Calculated properties

Calculations on Ir (fcc) sigma-9 (114)[1-10] symmetric tilt boundary containing Co (segregation site: most open Ir, boundary area per solute atom = 1.25 nm²) with r2SCAN meta-GGA (remark: this method missed its lab check) yield a segregation energy from a substitutional site in bulk Ir (negative if bound) of -0.06 eV.